Computed values

At the r2SCAN level, Al on Sc's site next to F on O's site in cubic Sc2O3 (Ia-3) (charge -1, on the Sc site with 6 O at 2.12 Å, atom: Sc with 5 O at 2.06 to 2.31 Å and 1 F at 2.19 Å, 2.2 Å from the defect) shows a ground-state Bader charge of Sc of 1.68 e and a shift in the QTAIM atomic charge of Sc from its value in the defect-free crystal of -0.39 e.
According to r2SCAN+rVV10, one N2 molecule in amorphous TiSi2O6 (at one cell's bottleneck, in a ring of 3 Ti, 4 Si and 7 O atoms, centred 2.21 Å from the nearest atom of the undisturbed glass, closest contact N to O 2.49 Å) (remark: not checked against measurements; a learned potential made the glass) has an ETS − E_gas for permeation (TS: highest point of the easiest path through the glass, gas: free-gas reference state) of 1.18 eV, a diffusion energy barrier ΔE_diff (top of the easiest pathway through the glass, with the lowest-energy site as zero) of 1.40 eV and a zero-point energy correction to the permeation barrier of 0.06 eV.
At the RPBE level, ZrN (zirconium(III) nitride) (Fm3̄m) (in tension along [111], other stresses relaxed) shows a true stress σ at a tensile strain of 15% of 42.9 GPa and a true stress σ at a tensile strain of 17.5% of 49.2 GPa.
At the r2SCAN level, an O atom (bonded to 2 In and 1 Ga; 3.75 Å from the defect) at an O vacancy with one H 3.3 Å away (charge -1; as H on metal; the missing O was bonded to 2 In and 2 Zn; the metals nearest to the vacant site are In at 1.6 Å, Zn at 1.8 Å, Zn at 2.0 Å, Zn at 2.3 Å and Zn at 3.6 Å) in amorphous mixed oxide of indium, gallium and zinc in the atomic proportions 5:1:6 (remark: such values missed their lab check; a learned potential made the glass; it may ionize in a larger cell; metals trap two of the electrons, and in HSE06 such forms are almost never as stable as charge +1) shows a ¹⁷O quadrupolar coupling constant C_Q of -5.59 MHz and a η (EFG) of 0.64.
According to r2SCAN on HSE06 geometries, the Al_{Si}–V_{O} pair in zircon-type hafnium(IV) silicate (charge 0, spin 1/2, about Cs symmetry, nucleus: O with 1 Si at 1.65 Å and 2 Hf at 2.15 to 2.24 Å, 3.85 Å from the atom with the most spin) (remark: in a test radical the isotropic part was over 25% off the all-electron value) has an a_iso(¹⁷O) of -16.6 MHz and an anisotropic part b of the ¹⁷O hyperfine interaction (A∥ = a_iso + 2b) of -2.43 MHz.
At the r2SCAN with HSE06 band edges level, Se_{O} in zircon (ZrSiO₄) (remark: an unsure finite-size correction; a charge may not be stable; the host's gap may be too narrow) shows a (6+/5+) charge transition level above the VBM of 0.98 eV, a (6+/5+) charge transition level below the CBM of 5.46 eV, a (5+/4+) charge transition level above the VBM of 1.15 eV and a (5+/4+) charge transition level below the CBM of 5.30 eV.
At the B3LYP-D4/C-PCM level, the second intermediate in the aqueous cleavage of the Si-Si bond of SiH2F-SiH3 (a cluster model of silicon) by water (helped by H3PO4) (3 further explicit waters, etchant at 1 mol/L, associative path; at this point: with the bond broken and a new group on the center) shows a Si–Si distance to the leaving group of 4.231 angstrom, an interatomic distance between Si and O in the new bond of 1.635 angstrom and a ∠(new bond, bond to LG) of 43 °.
According to LDA, polar orthorhombic (Pca21) ZrO2 with uncompensated vacancies on 1.56% of the O sites ((111) film at +2% biaxial strain, Zr32O63 cell, uniform polarization reversal through the tetragonal structure) (remark: the same calculation in r2SCAN+rVV10 missed its lab check; real films switch at far lower fields) has an ideal coercive field from the steepest point of the switching energy profile, forward of 8.5 MV/cm and an Ec,int from the path's maximum slope, backward direction of 8.3 MV/cm.